Computed values

Task: estimate the DD-PBE0 on HSE06 geometries result for the Zr-Ta pair (Zr_Hf–Ta_Hf) in hafnium dioxide (Pca21, No. 29) (charge -1, spin 1, about C1 symmetry, nucleus: Zr with 7 O at 2.06 to 2.32 Å, part of the defect, 3.34 Å from the atom with the most spin) (remark: the electron may be partly the host's own).
Answer: Voronoi spin population of the atom 0.058 electrons